{"formula": "Mo3WS6Se2", "sg": "Pmm2", "case": "+1.2% shear strain between [100] and [001]", "xc": "vdW-DF-cx", "theoretical E_gap [eV]": 0.84}
{"formula": "ScInO3", "sg": "P63/mmc", "case": "+0.75% biaxial strain in the (0001) plane", "xc": "GLLB-SC", "theoretical E_gap [eV]": 4.64}
{"formula": "rock-salt AgCl", "sg": "Fm-3m", "case": "+1.5% uniaxial strain along [001]", "xc": "LDA", "theoretical E_gap [eV]": 0.45, "expt.": "unstrained AgCl (Fm-3m): band gap 3.3 eV (approximate)"}
{"formula": "SnGeTe2", "sg": "R-3m", "xc": "PBE0", "theoretical E_gap [eV]": 0.98}